Compound  Space group  System  Theory  Result  measured
HfTi4Bi4  I4/m  (110) slab  r2SCAN  surface energy per unit area 0.5 J/m2  -
cubic GaP  -  -  B3LYP  ΔHf -0.6 eV/atom  formation enthalpy = -102.5 kJ/mol (zincblende, 300 K)